compound; symmetry; case; functional; remark; ΔEf [eV]
monoclinic TiGe3O8; P2/m, no. 10; neutral vacant Ti site, 48-atom supercell, referenced to the pure elements; HSE; doubtful: it includes the strain energy of another functional's geometry; 17.16
orthorhombic MnPt2Cu5; Pbam, no. 55; neutral vacant Pt site, 32-atom supercell, referenced to the pure elements; r²SCAN; -; 2.28
orthorhombic NbMoPt2Al4; Pmm2, no. 25; neutral vacant Pt site (next to 6 Al, 4 Nb and 2 Pt), 32-atom supercell, referenced to the pure elements; r²SCAN; -; 0.86
triclinic HgZnC4N4Se4; P1, no. 1; neutral N interstitial, 28-atom supercell, referenced to the pure elements; LDA; doubtful: it includes the strain energy of another functional's geometry; 2.39
monoclinic Hf4NbCN4; Cm, no. 8; neutral vacant N site (site 4 of 4), 30-atom supercell, referenced to the pure elements; SevenNet-0 (machine-learned potential); -; 3.46
monoclinic GaSi3C3N; Pm, no. 6; neutral vacant Ga site, 32-atom supercell, referenced to the pure elements; optB86b-vdW; doubtful: it includes the strain energy of another functional's geometry; 5.85
monoclinic LaScNiS3; P2_1/m, no. 11; neutral S interstitial, 24-atom supercell, referenced to the pure elements; PET-OMat-S (machine-learned potential); -; 0.52
monoclinic Mg2Y3Au3Zn; Cm, no. 8; neutral vacant Au site (next to 2 Mg, 6 Y and 1 Zn), 27-atom supercell, referenced to the pure elements; SevenNet-l3i5 (machine-learned potential); -; 2.19
tetragonal LuCu2O4; I4_1/a, no. 88; neutral vacant Lu site, 28-atom supercell, referenced to the pure elements; vdW-DF2; doubtful: it includes the strain energy of another functional's geometry; 10.90
orthorhombic WMo2VSe8; Pmm2, no. 25; neutral vacant Se site (next to 1 Mo and 2 V), 24-atom supercell, referenced to the pure elements; rVV10; -; 2.32
trigonal Sr2Ag3In6; P31m, no. 157; neutral interstitial H, 33-atom supercell, referenced to the pure elements; GGA-PBEsol; -; 0.25
tetragonal RhPtCu2; P4/mmm, no. 123; neutral vacant Pt site, 32-atom supercell, referenced to the pure elements; GGA-PBEsol; -; 1.74
tetragonal MgLa2Au3Ga4; P-4m2, no. 115; neutral Mg interstitial, 30-atom supercell, referenced to the pure elements; AM05; doubtful: it includes the strain energy of another functional's geometry; 1.92
orthorhombic CaAlB3O7; Cmme, no. 67; neutral Al antisite on the B site (site 2 of 2), 48-atom supercell, referenced to the pure elements; MACE-MPA-0 (machine-learned potential); -; 0.22
monoclinic TiSiNbGe3; C2, no. 5; neutral Si antisite on the Nb site, 36-atom supercell, referenced to the pure elements; PET-MAD-S 1.6 (machine-learned potential); -; 4.01
monoclinic WAl3; C2/m, no. 12; neutral vacant Al site (site 1 of 6), 32-atom supercell, W-rich conditions; r²SCAN; -; 2.23
ScTiMn4; F-43m; neutral Sc-on-Ti antisite, 24-atom cell, from the pure elements; MACE-MPA-0 (machine-learned potential); -; 0.30
orthorhombic Zr3Ge2SiN8; Imm2, no. 44; neutral vacant Ge site, 28-atom supercell, referenced to the pure elements; HSE; doubtful: it includes the strain energy of another functional's geometry; 2.90
triclinic W5Mo5Ge6; P1, no. 1; neutral vacant Ge site (next to 5 Mo and 5 W), 32-atom supercell, referenced to the pure elements; GGA-PBEsol; -; 2.15
tetragonal YAlSn2; P4/mmm, no. 123; neutral Y antisite on the Al site, 32-atom supercell, referenced to the pure elements; OFR2; doubtful: it includes the strain energy of another functional's geometry; -1.10
trigonal Sc3Cu2Zn; P-3m1, no. 164; neutral vacant Sc site (next to 4 Cu and 4 Zn), 36-atom supercell, referenced to the pure elements; MACE-MPA-0 (machine-learned potential); -; 1.97
Mg3Ga2GeO8; Cm; neutral Mg-on-Ga antisite (site 2 of 2), 28-atom cell, from the pure elements; LDA; doubtful: it includes the strain energy of another functional's geometry; 0.40
tetragonal GeSiO4; I4_1md, no. 109; neutral vacant O site (next to 2 Ge and 1 Si), 48-atom supercell, referenced to the pure elements; r²SCAN; -; 5.40
hexagonal manganese; P6_3/mmc, no. 194; neutral Mn interstitial, 36-atom supercell, referenced to the pure elements; PET-OMAD-S (machine-learned potential); doubtful: the cell, or its vacuum, may be too small for this result; 4.07